{"compound": "amorphous In-Ga-Zn oxide (In:Ga:Zn = 1:4:1)", "system": "Ga atom (bonded to 5 O; 3.90 Å from the defect) at interstitial H (charge -1; as H on metal; nearest metals Ga at 1.6 Å, Ga at 1.6 Å, Ga at 2.5 Å, Ga at 3.1 Å and Ga at 3.3 Å)", "method": "LAK on r²SCAN geometries", "remark": "such values missed their lab check; a learned potential made the glass; usually not the lowest form at this charge; includes a lasting rearrangement of the glass", "⁷¹Ga quadrupolar coupling constant C_Q [MHz]": 5.9}